Computed values

r2SCAN gives a Zn atom (bonded to 4 O; 3.85 Å from the defect) at an O vacancy holding one H (charge -1; as H on metal; the missing O was bonded to 3 In and 1 Zn; nearest metals In at 2.1 Å, Zn at 2.3 Å, In at 2.5 Å, In at 2.8 Å and Ga at 3.0 Å) in InGaZnO4 in the amorphous phase (remark: such values missed their lab check; a learned potential made the glass; it may ionize in a larger cell; metals trap two of the electrons, and in HSE06 such forms are almost never as stable as charge +1; includes a lasting rearrangement of the glass) a quadrupole coupling C_Q of ⁶⁷Zn of -25.3 MHz and a field-gradient asymmetry η of 0.66.
optB88-vdW//r²SCAN+rVV10 predicts that the reaction RuO4 → RuO3* + O* (opening one of the surface's Si-O bonds) on dehydrated a-SiO2 (1.4 free OH nm⁻², strained and exposed Si) (cell footprint 1.45 nm²) (remark: r2SCAN+rVV10 missed its lab check on barriers; a higher saddle may lie on the way; an unconfirmed saddle; one patch of a glass that a learned potential made; the slab has a lower form) has an activation barrier (from the adsorbed state) of 0.65 eV and a transition-state energy (relative to the separated reactants) of -0.16 eV.